Compound, Symmetry, Case, Theory, Remark, Mean atomic volume [Å³/atom]
Y2VFeO2Se4, "C2/m, No. 12", -, r2SCAN, doubtful: the cell isn't fully relaxed, 17.2
ScInGa2N4, "P2/m, No. 10", "ε_[001] = +1%, uniaxial", PBEsol, -, 10.7
HfWPtS6, "P3m1, No. 156", -, rVV10, -, 20.3
Al5P2As3, "I-4m2, No. 119", -, PBEsol, -, 21.9
Mg4MnSe2Te3, Imm2, -, r2SCAN, not the ground state, 30.3
In3VSe4, I-43m, -, rVV10, -, 28.9
CdSnO2, "I-42d, No. 122", -, MACE-MPA-0 (machine-learned potential), -, 17.7
SrPdP, "I41md, No. 109", "ε_[100] = -1.5%, uniaxial", r2SCAN, -, 21.5
Ga4BAs5, R3m, -1% uniaxial strain along [11-20], r2SCAN, -, 20.8
SrGaN, P4/nmm, -, MACE-MPA-0 (machine-learned potential), -, 19.3
K3Sc3Te5Se, "Cm, No. 8", -, PET-OMat-S (machine-learned potential), -, 32.0
L10 NiPt, "P4/mmm, No. 123", -, HSEsol, -, 13.1